Calculated properties

[G₀W₀@r²SCAN + r²SCAN+rVV10 relaxation energies] GeAsSe in Pnna, #52, Sb_{Se} (remark: not converged with the cell's size; not checked against measurements): transition level ε(0/1+) measured from the VBM = 0.68 eV, transition level ε(1-/0) measured from the VBM = 1.46 eV